{"compound": "LiF (100)", "system": "ligand transfer F* + SiH4 → H* + SiH3F, which hands H to a top Li atom (originally bonded to 5 F), 1.18 nm² cell", "method": "rev-vdW-DF2//r²SCAN+rVV10", "remark": "r2SCAN+rVV10 missed its lab check on barriers; no saddle was found; the product has a lower form", "activation barrier (from the adsorbed state) [eV]": 3.43, "overall barrier (largest rise from any state to a later one, desorption included) [eV]": 3.43}
{"compound": "surface reaction SiCl4* → SiCl3* + Cl* over IrSi(011), Si-terminated, axes b < a < c, with a preadsorbed F density of 5.1 per nm²", "system": "1.57 nm² cell", "method": "harmonic transition-state theory on rev-vdW-DF2", "remark": "this method missed its lab check on clean surfaces' barriers; the barrier may be too high, as the path starts above the reactants' lowest state; the surface itself rearranges; the layer rearranges into a higher form than its reference, and a lower one may exist; may be too fast, as any rise to the separated fragments isn't counted", "log10 of the forward rate constant in s⁻¹ (200 °C)": -9.0, "log10 of the forward rate constant in s⁻¹ (300 °C)": -5.4, "log10 of the forward rate constant in s⁻¹ (400 °C)": -2.8, "log10 of the reaction probability per collision from the gas (300 °C, if the layer doesn't block it)": -17.7}